hexagonal Mo3 N1 (P6322) / r2SCAN / electrical resistivity at 300 K 66.5 μΩ-cm
hexagonal Hf1 S1 (P63/mmc) / PBEsol (remark: doubtful: two programs disagree under PBEsol) / electrical resistivity at 300 K 24.3 μΩ-cm
tetragonal Ag1 O2 Sr1 (P4/mmm) / PBEsol / electrical resistivity at 300 K 12.2 μΩ-cm
ZrRuNiSi2 (I-4m2) / r2SCAN / electrical resistivity at 300 K 20.4 μΩ-cm
rhombohedral La1 Ni1 Pt1 Sn1 (R3m) / PBEsol / electrical resistivity at 300 K 26.2 μΩ-cm
NiAs-type VP (P63/mmc), started as NiAs type / r2SCAN / electrical resistivity at 300 K 29.4 μΩ-cm
orthorhombic Mo2 Ru5 W1 (Fmm2) / PBEsol / electrical resistivity at 300 K 25.4 μΩ-cm
BaNiCu2 (R-3m) / r2SCAN / electrical resistivity at 300 K 12.5 μΩ-cm